DFT results

ordered Cd0.75Zn0.25O (No. 31)
functional: r2SCAN+rVV10
calculated density: 6.52 g/cm3
formation energy ΔEcp relative to the most competing phases: 89 meV atom⁻¹
crystal binding energy relative to isolated atoms: 3.45 eV/atom

(H3O)Ti2O3(HF)F3·2H2O(001) surface (No. 4)
functional: band alignment in G0W0 (on r2SCAN's bands)
remark: from the mean of two faces 2.5 eV apart
G₀W₀ ionisation potential (IP): 9.71 eV
G0W0 electron affinity of the most stable surface: 5.54 eV

MgMoN2 (P63/mmc)
functional: HSEsol
theoretical smallest valence-to-conduction band separation at the same k-point: 2.45 eV
theoretical electronic band gap Eg with SOC included: 1.22 eV
calculated density: 6.58 g/cm3
formation energy ΔEcp relative to the most competing phases: -275 meV atom⁻¹

Nb2FeNiSi2(011) surface (No. 26)
functional: r2SCAN meta-GGA
γ_surf: 2.7 J/m2

LiMg5Ti12O30(031) surface (No. 38), slab: large
functional: r2SCAN meta-GGA
DFT-r2SCAN adsorption energy of atomic fluorine: 1.88 eV

Zr(CO3)(OH)2 (No. 4), scheme: MBD-FI, parts: layers
functional: HSE06+TS (on r2SCAN+rVV10's structures)
E_exf (HSE06+TS): 102.7 meV/Å^2

Hf3VC4 (No. 12), dilute Ag solute
functional: r2SCAN meta-GGA
enthalpy of solution of Ag substituting for C: 3.25 eV
C-site substitutional solution enthalpy of Ag at solute saturation: 3.25 eV
volume change per Ag atom substituting for C: 15.7 Å^3

Sr4HfIr2TaO12 (No. 2)
functional: r2SCAN meta-GGA
bulk modulus: 187 GPa

ZnGeO3 ilmenite
functional: HSE06 with spin-orbit coupling where it matters, at 300 K
HSE06 electron DOS mass: 0.27 m₀

TaNb2O6(101) surface (No. 113)
functional: r2SCAN meta-GGA
γ_surf: 1.4 J/m2

TaO(PO4) (P4/n)
functional: r2SCAN meta-GGA
calculated density: 5.84 g/cm3
formation energy ΔEcp relative to the most competing phases: 20 meV atom⁻¹
crystal binding energy relative to isolated atoms: 6.44 eV/atom

Mg3Sc6Hf2Te16 (No. 164)
functional: r2SCAN+rVV10
cell volume per atom: 29 Å3/atom

ZrTaIr2SnSb (No. 115)
functional: a fit to the RPA's screening (on r2SCAN's bands)
inverse screening radius: 1.41 Å⁻¹

BeCr2O4 (No. 62), ion: Cu, by: interstitial, directions: 1
functional: a learned potential (on structures that it relaxed and DFT didn't)
MLIP migration barrier of interstitial Cu along the lowest-energy path: 1.67 eV

Mo6Os7Pt2N3 (No. 8)
functional: r2SCAN meta-GGA
cell volume per atom: 13 Å3/atom

Ba2Pd3 (No. 64)
functional: r2SCAN meta-GGA
bulk modulus: 57 GPa